{"formula": "clean Ru(0001) surface versus an a-SiO2 surface with 4.1 OH groups per nm²", "case": "initial uptake of bis(ethylcyclopentadienyl)ruthenium after the inhibitor benzotriazole (100 Pa; a full layer wherever it stays), gas-phase precursor at a pressure of 10 Pa", "xc": "transition-state theory on r2SCAN+rVV10 (no better than guessing on published processes)", "remark": "this method missed its lab check on sticking probabilities; first steps on ideal surfaces, not a film's selectivity; one patch of a glass that a learned potential made; the slab has a lower form; this approach missed its lab check on selectivity; uptake on Ru(0001) may be too high; uptake on SiO2 is rough", "log10 of the uptake selectivity for Ru(0001) over SiO2 (ratio of rates) at 250 °C": 22.1, "log10 of the uptake selectivity for Ru(0001) over SiO2 (ratio of rates) at 350 °C": 19.7}